Simulation summary

InGaZnO<sub>4</sub> (amorphous, quench rate = 270 K/ps), In atom (bonded to 5 O; 2.72 Å from the defect) at interstitial H (charge -1; as a hydroxyl; nearest metals Ga at 2.5 Å, Ga at 2.6 Å, Zn at 2.6 Å, In at 2.7 Å and Ga at 2.8 Å); LAK on r²SCAN geometries (remark: such values missed their lab check, which had only other elements; a learned potential made the glass; it may ionize in a larger cell; metals trap two of the electrons, and in HSE06 such forms are almost never as stable as charge +1; includes a lasting rearrangement of the glass); quadrupole coupling C_Q of ¹¹⁵In -176 MHz